First-principles data

When substitutional gallium on the zirconium site in pyrochlore-type La$_{2}$Zr$_{2}$O$_{7}$ (1 in 8) is calculated with DFT-PBEsol, the lattice constant a is 10.70 Å, the mean dopant–neighbour distance over the 6 closest atoms is 2.020 Å and the relative change in mean atomic volume is -1.106 %.